DFT results

Calculations on a surface Zr atom (bonded to 6 O, and to F of the adsorbate; 1.6 Å below the adsorbate-free surface's top heavy atom) beside intact adsorbed octafluorocyclobutane on hydroxylated monoclinic ZrO2(-111), with 4.5 bridging OH per nm² (coverage 0.75 per nm²) with r²SCAN on r²SCAN+rVV10 geometries yield a net Bader charge of the zirconium atom in the ground state of 2.62 e and an atoms-in-molecules (AIM) charge on Zr with the core vacancy present and its charge counted of 2.68 e.